harmonic transition-state theory on optB88-vdW//rev-vdW-DF2 predicts that Mo(CH2CHCHCH2)3* → Mo(CH2CHCHCH2)2(CH2CHCCH2)* + H* on Mo(110) (remark: the same calculation in rev-vdW-DF2 missed its lab check on barriers) has a lg(k_fwd/s⁻¹) at 200 °C of 9.2, a lg(k_fwd/s⁻¹) at 300 °C of 10.0, a lg(k_fwd/s⁻¹) at 400 °C of 10.5, a log₁₀(k_−1/s⁻¹), reverse step, per site with θ = 1 for each reacting adsorbate, T = 300 °C of 4.0 and a log10 of the reactive sticking probability at 300 °C of 0.0.
rev-vdW-DF2 gives CO adsorbed on Ru(0001) precovered with 4.9 I per nm² (1.02 nm² cell) (remark: this method missed its lab check on clean surfaces) a binding energy to the surface (negative if bound) of -2.02 eV and a coverage-induced change in adsorption energy from the clean surface (positive if weaker) of 0.00 eV.
DD-r²SCAN gives Y on Hf's site in HfZrO4 (space group Pc) (net spin 2 μB at charge +1 and 1 μB at charge 0, in a metastable form at charge 0) (remark: the same atoms are lower as another defect; the host also self-traps holes; such values missed their lab check) a vertical optical ionization energy, hole to the valence band, initial charge state +1 of 2.22 eV.
rev-vdW-DF2 gives adsorbed Al(C2H5)Cl on Al-terminated θ-CuAl2(001) a shortest Al(adsorbate)–Al(surface) bond length of 2.61 Å, a nearest-neighbour Cl_ads–Al_surf distance of 2.39 Å, an internal Al-C bond length of the adsorbate of 1.98 Å, an internal C-H bond length of the adsorbate of 1.10 Å, a d_C–C of the adsorbed species of 1.54 Å and an internal Al-Cl bond length of the adsorbate of 2.33 Å.